First-principles data

compound  symmetry  theory  incompressibility [GPa]
rhodium vanadate  Cmm2  r2SCAN+U  219
SrLiAsO4  P6_3  r2SCAN  65
V3PN  Cmcm  PBEsol  252
La2Ba2NaAsS4  C2/m  r2SCAN  46
NbTi2O  Cmmm  r2SCAN+rVV10  185
Bi2Dy2Pr2O8BrCl  P4mm  r2SCAN  57
CaAl3NO2F12  C2/m  r2SCAN+rVV10  60
BeAs2O6  P4_2/mnm  r2SCAN  224
Ir3Rh6La3SiB5  P-62m  r2SCAN  212
Zr5YN4  C2/m  r2SCAN  178
barium zincate  Pbca  r2SCAN+rVV10  84
Mg2Sn2AsP3  C2  r2SCAN+rVV10  62
nickel chromate  Cmcm  r2SCAN  88
PdNi7  P4/mmm  r2SCAN  212
Zn2SiS4  I-4  r2SCAN+rVV10  56
AlSi3C3N  R3m  r2SCAN+rVV10  223
BaTb2PdO5  Pnma  PBEsol  119
Sn4HfIn11O24  C2  r2SCAN+rVV10  147
HgMg17Si9  P31m  r2SCAN  58
SnCd2Te3  R3m  r2SCAN  37
SnPtS4  R-3m  r2SCAN+rVV10  43
V6Ti4TlCsO24  P2_1  r2SCAN+U  75
Mo8BS16Cl3  R32  r2SCAN+rVV10  42
Lu2IBr5  C2  r2SCAN  7